When Ru(10-11) with adsorbed Ru(C2H5)(CO)2 is calculated with rev-vdW-DF2 (remark: some starts fell apart, so it may be short-lived), the shortest bond from adsorbate Ru to surface Ru is 2.55 Å, the shortest bond from adsorbate C to surface Ru is 1.96 Å, the shortest bond from adsorbate O to surface Ru is 2.20 Å, the longest Ru-C bond length within the adsorbate is 2.51 Å, the C-C bond length within the adsorbate is 1.50 Å and the C-H bond length within the adsorbate is 1.15 Å.